{"formula": "diffusion of the pair of substitutional Ag and a vacancy on Ni sites along the Σ5 (310)[001] symmetric tilt grain boundary in CsCl-type NiAl", "xc": "RPBE", "remark": "not checked against measurements", "energy of the defect at the boundary minus that of the same defect in bulk NiAl [eV]": -1.44}